Compound & Symmetry & Case & Method & Remark & Result \\
\hline
α-alumina & R$\bar{3}$c & S at the O position, net spin 1 μB at charge +3 and 0 μB at charge +2, in a metastable form at charge +2 & HISS & it has rearranged away from the named sites; one charge is never the lowest (negative U); one vibration describes it poorly; the carrier changes its orbital on the way; from an extrapolated curve; such barriers missed their lab check, and real ones can be far lower & classical barrier for hole capture at charge state +2 (configuration-coordinate diagram) 0.01 eV \\
the reaction Ir(MeCp)* + O* → Ir(cyclo[C(CH2)CHCHCHCH])* + OH* on Ir(211) & - & - & r2SCAN+rVV10//rev-vdW-DF2 & the same calculation in rev-vdW-DF2 missed its lab check & ΔE‡ from the separately adsorbed reactants 1.23 eV \\
electron-impact ion-pair formation from gas-phase CF$_3$CH$_2$CH$_3$ giving CH$_3$CHCF$_3$⁺ and H⁻ & - & parent molecule: 1,1,1-trifluoropropane & r2SCAN-D4//ωB97X-D3(BJ) & not checked against measurements & thermodynamic threshold energy at 0 K 12.36 eV \\
gaseous CH2FCHF⁻ & - & singlet, in loosely held pieces, anion of: 1,2-difluoroethyl radical & ωB97X-D3(BJ) & - & lowest Hirshfeld partial charge on any F atom -0.72 e; maximum Hirshfeld partial charge among the F atoms -0.15 e \\
gas-phase dissociative electron attachment e⁻ + Mo(NtBu)(NMe2) → Mo(NtBu) + NMe2⁻ & - & - & PBE0-D3(BJ)//ωB97X-D3(BJ) & not checked against measurements; a ground state's spin is unsure & thermodynamic threshold energy at 0 K 3.31 eV \\
bcc Mo Σ5 (210)[001] symmetrical tilt grain boundary with Mg impurity & - & one solute atom per 0.89 nm² & DFT-r2SCAN & not checked against measurements & segregation energy to the free surface, referenced to a substitutional solute in bulk Mo, most favourable site on either fracture surface (negative favours segregation) -2.25 eV \\
ditungsten carbide (W$_2$C) & P$\bar{3}$1m & Ti solute, rich limits set by the pure elements or spontaneous vacancies, ignoring other compounds & optB86b-vdW on r2SCAN geometries & the same calculation in r2SCAN missed its lab check & Q (V_W mechanism, equilibrium, W-rich, from the most stable site) 4.64 eV; activation energy for W-vacancy-mediated diffusion at equilibrium under C-rich conditions, referenced to the most stable site 4.57 eV \\
CCHCHCO* → CCHCHC* + O* on Ni(111) & - & - & optB88-vdW//rev-vdW-DF2 & the same calculation in rev-vdW-DF2 missed its lab check & E$_a$ from the adsorbed reactant 1.12 eV \\
wz-AlN with a cation-site Lu concentration of 16.7% & - & (0001) film at +1% biaxial strain, one quasi-random Al40Lu8N48 cell, uniform polarization reversal through the layered hexagonal structure & DFT-r2SCAN & the same calculation in r2SCAN+rVV10 missed its lab check; real films switch at far lower fields & intrinsic switching field from the maximum slope of the energy path, forward 28.7 MV/cm; ideal coercive field from the steepest point of the switching energy profile, backward 28.7 MV/cm \\
5-layer stack of BN in Ab Ba Cb Ba Ab stacking & - & sites lettered from the bottom, anions in capitals & optB86b-vdW & not checked against measurements & average electrostatic potential at the atoms of layer 2 relative to those of layer 1 (layers numbered from the bottom) 19.2 mV; average electrostatic potential at the atoms of layer 3 relative to those of layer 2 (layers numbered from the bottom) -137.6 mV; average electrostatic potential at the atoms of layer 4 relative to those of layer 3 (layers numbered from the bottom) 137.6 mV; average electrostatic potential at the atoms of layer 5 relative to those of layer 4 (layers numbered from the bottom) -19.2 mV \\
substitutional S at the Al site 2.1 Å below the Al/Co-terminated CoAl(110) surface & - & - & rev-vdW-DF2 & this method missed its lab check on pure metals & S-for-Al substitutional energy with μ(S) = E(H$_2$S, gas) − E(H$_2$, gas) and μ(Al) = E(solid Al) per atom 1.36 eV; segregation energy relative to the equivalent site 4.1 Å below the surface (negative if this site is favored) -0.80 eV \\
m-zirconia & - & interstitial Na atom, with the pure elements as reservoirs & rev-vdW-DF2 with HSE06 band edges & a lower state may be missing; not checked against measurements & defect formation energy at mid-gap 0.88 eV; most stable charge state with the Fermi level at midgap 1 e \\
low-density non-crystalline InGaZnO$_4$ (mass density 4.75 g/cm³) & - & In atom (bonded to 4 O; to 5 O without the defect; 2.57 Å from the defect) at an O vacancy (charge 0; the missing O was bonded to 2 In, 1 Ga and 1 Zn; nearest metals Zn at 1.8 Å, Ga at 1.9 Å, In at 2.6 Å, In at 2.6 Å and Ga at 3.3 Å) & LAK on r2SCAN geometries & such values missed their lab check, which had only other elements; a learned potential made the glass & quadrupole coupling constant C_Q of ¹¹⁵In 378 MHz \\
SiCl adsorbed on IrSi(011) with Si termination (axes b < a < c) & - & 1.57 nm² cell & optB88-vdW//rev-vdW-DF2 & not checked against measurements; the surface itself rearranges; at best metastable in rev-vdW-DF2 & integral formation energy per adsorbate at 10.8 nm⁻² coverage, vs. SiH$_4$(g), HCl(g) and H$_2$(g) -1.20 eV \\
amorphous In-Zn oxide (In:Zn = 1:1) & - & In atom (bonded to 6 O; to 5 O without the defect; 2.64 Å from the defect) at interstitial H (charge -1; as a hydroxyl; nearest metals Zn at 2.5 Å, Zn at 2.5 Å, Zn at 2.6 Å, In at 2.6 Å and In at 2.6 Å) & DFT-r2SCAN & such values missed their lab check, which had only other elements; a learned potential made the glass; metals trap two of the electrons, and in HSE06 such forms are almost never as stable as charge +1; the sign means little, as η is near 1 & quadrupole coupling constant C_Q of ¹¹⁵In 82 MHz; asymmetry η$_Q$ of the quadrupole coupling tensor 0.90 \\
bare Cu(111) facet & - & reaction InMe3 → InMe2* + Me* (dissociative adsorption), 0.88 nm² cell & RPBE//r2SCAN+rVV10 & not checked against measurements & adsorption energy prior to reaction, negative for binding 0.37 eV; reaction energy relative to the separated reactants -0.09 eV \\
amorphous HfO$_2$ with 6.7 OH/nm² & - & H2O adsorbed on a full inhibitor layer of chlorotrimethylsilane (bound by SiMe3Cl + H* → SiC3H9* + HCl; 2.5 per nm²), 1.19 nm² cell & transition-state theory on HSE06-D3(BJ)//r2SCAN+rVV10 & r2SCAN+rVV10 missed its lab check on layers' densities and losses; one patch of a glass that a learned potential made & Arrhenius parameter E$_a$ of molecular desorption at 250 °C 0.78 eV; log10 of the rate coefficient for molecular desorption in s⁻¹ at 150 °C 7.3; log10 of the rate coefficient for molecular desorption in s⁻¹ at 250 °C 9.1; log10 of the rate coefficient for molecular desorption in s⁻¹ at 350 °C 10.2; log10 of the rate coefficient for molecular desorption in s⁻¹ at 450 °C 11.1 \\
Ca-substituted perovskite SrHfO$_3$ (2 Ca on Sr sites per 8 formula units) & - & one quasi-random cell, stress-free, space group P21/m & r2SCAN+rVV10 & not checked against measurements & fractional contribution of oxygen to the valence band edge 0.93; fractional contribution of hafnium to the valence band edge 0.05; fractional contribution of hafnium to the conduction band edge 0.83; fractional contribution of strontium to the conduction band edge 0.09; fractional contribution of oxygen to the conduction band edge 0.07 \\
the gas-phase reaction Sr(NEtMe)2 → SrH(NEtMe) + MeN=CHMe & - & - & CCSD(T)//PBE0-D3(BJ) & not checked against measurements & enthalpy of reaction at 298 K 156.3 kJ/mol \\
4H-silicon carbide & P6$_3$mc & Ge at the Si position, 4H polytype, hexagonal (h) Si site, neutral, 1e20 defects/cm³, averaged over directions & PBEsol (partly with r2SCAN force constants) + T-matrix and Boltzmann transport & the same calculation in r2SCAN missed its lab check & relative decrease in lattice thermal conductivity κ$_L$ at 300 K 50 %; excess thermal resistivity at 300 K 2.3 m K/kW \\
water-induced splitting of the Si–N linkage of Si(NH$_2$)$_2$F-NHSiH$_3$ (a molecular model of silicon nitride) in aqueous media & - & 4 further explicit waters, in pure water, an alternative to the lowest path found, associative path & ωB97M-V/C-PCM//B3LYP-D4 & this method missed its lab check; ωB97M-V's Si-N barriers are far below those from measured etch rates & Δ‡G at 25 °C (greatest increase from the reactants or any preceding local minimum) 63.2 kJ/mol \\
W5Si3 & I4/mcm & 0.2 at.% excess Si & RPBE + transition-state theory with r2SCAN vibrations & the same calculation in r2SCAN missed its lab check on diffusion in compounds; leaves out a mechanism that could be faster; a lower path may exist & E$_a$ of Si net-transport diffusivity (not tracer) at 300 °C, ⊥ c 4.73 eV; log10 of the mass-transport (not tracer) diffusion coefficient of Si in cm²/s at 100 °C in the basal plane -66.2; log10 of the mass-transport (not tracer) diffusion coefficient of Si in cm²/s at 300 °C in the basal plane -43.9; log10 of the mass-transport (not tracer) diffusion coefficient of Si in cm²/s at 400 °C in the basal plane -37.8 \\
wz-ZnO with a cation-site Sr concentration of 16.7% & - & stress-free, one quasi-random Zn40Sr8O48 cell, single domain & DFT-r2SCAN & the same calculation in r2SCAN+rVV10 missed its lab check & d$_{33}$ 18.2 pm/V; d$_{31}$ -8.7 pm/V; d$_{15}$ -15.2 pm/V; d33,f (clamped film, along c) 7.95 pm/V \\
single gas-phase pair of neutral O and Ca atoms & - & lowest electronic state found, relative to the separate atoms & scalar-relativistic r2SCAN & not checked against measurements & interaction energy at a separation of 1.4 Å -1.285 eV; interaction energy at a separation of 1.5 Å -3.208 eV \\